crystal & symmetry & system & experiment & theory & result \\
\hline
Br1 Cu2 P1 & P-6m2, hexagonal & under 2 GPa pressure & - & PBE+D3(BJ) & lattice parameter along the a axis 3.905 Å; unit cell dimension c 17.51 Å; density 5.127 g cm⁻³; avg. NN distance rNN 2.293 Å; shortest Cu–neighbor distance in the first coordination shell 2.255 Å; largest Cu–ligand distance in the first coordination shell 2.582 Å \\
In1 Te1 & R3m, rhombohedral & +2.4% (0001) biaxial strain & unstrained In1 Te1 (I4/mcm): density = 6.29 g/cm³ (298 K) & PBE+D3(BJ) & lattice parameter along the a axis 4.412 Å; unit cell dimension c 25.45 Å; density 5.630 g cm⁻³; avg. NN distance rNN 2.831 Å; shortest Te–neighbor distance in the first coordination shell 2.874 Å; largest Te–ligand distance in the first coordination shell 2.878 Å \\
SrCaCu2O4 & I4/mmm & +1% biaxial strain in the (001) plane & - & DFT-PBE & lattice parameter along the a axis 5.594 Å; unit cell dimension c 6.669 Å; density 5.073 g cm⁻³; avg. NN distance rNN 2.130 Å; shortest O–neighbor distance in the first coordination shell 1.978 Å; largest O–ligand distance in the first coordination shell 1.978 Å \\
MgGeO2 & P4mm & at 1.5 GPa & - & rev-vdW-DF2 & lattice parameter along the a axis 3.814 Å; unit cell dimension c 11.22 Å; density 3.934 g cm⁻³; avg. NN distance rNN 2.025 Å; shortest O–neighbor distance in the first coordination shell 1.932 Å; largest O–ligand distance in the first coordination shell 2.155 Å \\